Calculated properties

underdense amorphous InGaZnO$_4$ of density 4.75 g/cm³, O atom (neighbours Zn at 1.90 Å (which has 3 O), Ga at 1.94 Å (4 O), Zn at 1.98 Å (4 O), In at 2.48 Å (6 O)), defect-free, melt-quenched sample 2, broadened by 1 eV, energy scale aligned to the experimental peak of ZnO; LAK with a full core hole on r2SCAN geometries (remark: not checked against measurements; a learned potential made the glass); oxygen K-edge photoabsorption cross section at peak 1 of 3 0.90 Mb; σ$_{peak}$ (O K-edge, 2nd of 3 peaks) 1.13 Mb; oxygen K-edge X-ray absorption cross section at peak 3 of 3 0.35 Mb